DFT results

With r2SCAN+rVV10, we obtain for a supported Mg_3 cluster on bare GaAs(110) (most stable of the structures adsorbed flat) (remark: may include a change of the surface itself; the flat form isn't level) a shortest Mg-Mg bond length in the cluster of 3.00 Å, a shortest distance to a surface As atom of 2.59 Å, an overall charge state of the cluster from Bader charge analysis of 4.04 e, a net Hirshfeld spin moment of the cluster of 0.0 Bohr magnetons and a cluster–support adhesion energy, E_adh (gas-phase cluster fixed in the adsorbed geometry as reference, positive for binding) of 4.56 eV.